PBE0-D3(BJ)//ωB97X-D3(BJ) predicts that the gas-phase dissociation AlBr3(OMe2) → AlBr2(OMe2) + Br (remark: not checked against measurements) has a D_0 of 4.44 eV.
PBE0-D3(BJ)//ωB97X-D3(BJ) predicts that the reaction AuCl(PF<sub>3</sub>)(g) → Au(PF<sub>3</sub>)(g) + Cl(g) (remark: not checked against measurements) has a D_0 of 4.50 eV.
B2GP-PLYP-D3(BJ)//ωB97X-D3(BJ) predicts that the Si–Br bond in gas-phase SiBr (remark: not checked against measurements) has a D_0 of 3.71 eV.
PBE0-D3(BJ)//ωB97X-D3(BJ) predicts that the gas-phase dissociation TaF5(NCMe) → TaF5 + MeCN (NCMe: acetonitrile) (remark: not checked against measurements) has a D_0 of 0.94 eV.
ωB97M-V//ωB97X-D3(BJ) predicts that the gas-phase dissociation S2 → S + S (parent molecule: disulfur) (remark: not checked against measurements) has a D_0 of 4.49 eV.
ωB97M-V//ωB97X-D3(BJ) gives the loss of OH from Pb(OH)<sub>4</sub> to give Pb(OH)<sub>3</sub> in the gas phase (remark: not checked against measurements) a D_0 of 2.50 eV.
r2SCAN-D4//ωB97X-D3(BJ) predicts that the gas-phase dissociation BMe2(NH2) → BMe(NH2) + CH3 (remark: not checked against measurements) has a D_0 of 4.07 eV.
CCSD(T)//ωB97X-D3(BJ) predicts that the gas-phase dissociation Si(nPr)(OMe) → Si(nPr) + OCH3 (remark: not checked against measurements) has a D_0 of 4.73 eV.
CCSD(T)//ωB97X-D3(BJ) predicts that the reaction SiHCl(g) → SiH(g) + Cl(g) (remark: not checked against measurements) has a D_0 of 4.38 eV.
B2GP-PLYP-D3(BJ)//ωB97X-D3(BJ) gives the dissociation of gaseous Se(NH<sub>2</sub>) into Se and NH<sub>2</sub> (remark: not checked against measurements) a D_0 of 2.68 eV.
B2GP-PLYP-D3(BJ)//ωB97X-D3(BJ) predicts that the gas-phase dissociation GaMe3(C2H4) → GaMe2(C2H4) + CH3 (remark: not checked against measurements) has a D_0 of 2.69 eV.
ωB97M-V//ωB97X-D3(BJ) predicts that the gas-phase dissociation GaMe(OH) → GaMe + OH (remark: not checked against measurements) has a D_0 of 2.83 eV.
PBE0-D3(BJ)//ωB97X-D3(BJ) gives the gas-phase dissociation BMe(NH2) → B(NH2) + CH3 (remark: not checked against measurements) a D_0 of 3.19 eV.
r2SCAN-D4//ωB97X-D3(BJ) gives the gas-phase dissociation PH2Et → PHEt + H (remark: not checked against measurements) a D_0 of 3.31 eV.
CCSD(T)//ωB97X-D3(BJ) gives the loss of OH from MoCl<sub>2</sub>(OH) to give MoCl<sub>2</sub> in the gas phase (remark: not checked against measurements) a D_0 of 4.30 eV.
PBE0-D3(BJ)//ωB97X-D3(BJ) predicts that the reaction MoHCl<sub>2</sub>(g) → MoCl<sub>2</sub>(g) + H(g) (remark: not checked against measurements) has a D_0 of 2.38 eV.
PBE0-D3(BJ)//ωB97X-D3(BJ) predicts that the gas-phase dissociation GeMe3(StBu) → GeMe3 + StBu (remark: not checked against measurements) has a D_0 of 3.33 eV.
ωB97M-V//ωB97X-D3(BJ) gives the gas-phase dissociation RhCp(C2Me2)(CO) → Rh(C2Me2)(CO) + Cp (C2Me2: 2-butyne) (remark: not checked against measurements) a D_0 of 3.36 eV.
ωB97M-V//ωB97X-D3(BJ) predicts that the reaction PCl<sub>5</sub>(g) → PCl<sub>4</sub>(g) + Cl(g) (remark: not checked against measurements) has a D_0 of 2.37 eV.
B2GP-PLYP-D3(BJ)//ωB97X-D3(BJ) predicts that the gas-phase dissociation EtSH → CH2CH2SH + H (parent molecule: ethanethiol) (remark: not checked against measurements) has a D_0 of 4.18 eV.
PBE0-D3(BJ)//ωB97X-D3(BJ) gives the gas-phase dissociation Rh(allyl)(CO)2 → Rh(CO)2 + allyl (remark: not checked against measurements) a D_0 of 3.17 eV.
ωB97M-V//ωB97X-D3(BJ) gives the reaction TaClBr(g) → TaBr(g) + Cl(g) (remark: not checked against measurements; includes a large, rough spin-orbit shift; a ground state's spin is unsure) a D_0 of 4.95 eV.
ωB97M-V//ωB97X-D3(BJ) gives the reaction BFCl<sub>2</sub>(g) → BFCl(g) + Cl(g) (remark: not checked against measurements) a D_0 of 5.25 eV.
CCSD(T)//ωB97X-D3(BJ) predicts that the gas-phase dissociation InMe2(NHMe) → InMe(NHMe) + CH3 (remark: not checked against measurements) has a D_0 of 2.74 eV.
CCSD(T)//ωB97X-D3(BJ) predicts that the reaction CF<sub>3</sub>O(g) → CF<sub>3</sub>(g) + O(g) (parent molecule: trifluoromethoxy radical) (remark: not checked against measurements) has a D_0 of 4.15 eV.
r2SCAN-D4//ωB97X-D3(BJ) gives the gas-phase dissociation Hdmamp → CH2NMe2 + (CH3)2COH (parent molecule: 1-dimethylamino-2-methyl-2-propanol) (remark: not checked against measurements) a D_0 of 2.83 eV.
CCSD(T)//ωB97X-D3(BJ) gives the gas-phase dissociation AlMe2(SiH3) → AlMe(SiH3) + CH3 (remark: not checked against measurements) a D_0 of 3.45 eV.
B2GP-PLYP-D3(BJ)//ωB97X-D3(BJ) gives the reaction TeF<sub>3</sub>(g) → TeF<sub>2</sub>(g) + F(g) (remark: not checked against measurements) a D_0 of 3.23 eV.
CCSD(T)//ωB97X-D3(BJ) predicts that the gas-phase dissociation SiCl2(OMe2) → SiCl2 + Me2O (remark: not checked against measurements) has a D_0 of 0.66 eV.
r2SCAN-D4//ωB97X-D3(BJ) predicts that the loss of OH from SnO(OH) to give SnO in the gas phase (remark: not checked against measurements) has a D_0 of 2.00 eV.
CCSD(T)//ωB97X-D3(BJ) predicts that the reaction GaCl<sub>2</sub>(g) → GaCl(g) + Cl(g) (remark: not checked against measurements) has a D_0 of 1.95 eV.
PBE0-D3(BJ)//ωB97X-D3(BJ) predicts that the gas-phase dissociation SiMe2(SiH3) → SiMe(SiH3) + CH3 (remark: not checked against measurements) has a D_0 of 2.99 eV.